DFT results

With r²SCAN on HSE06 geometries, we obtain for the Os$_{Hf}$ defect in monoclinic HfO$_2$ (charge 0, spin 1, about C1 symmetry, nucleus: O with 1 Os at 1.98 Å and 2 Hf at 2.07 to 2.09 Å, 1.98 Å from the atom with the most spin) a ¹⁷O quadrupole coupling constant of -4.10 MHz and a Voronoi atomic spin population ρ of 0.048 electrons.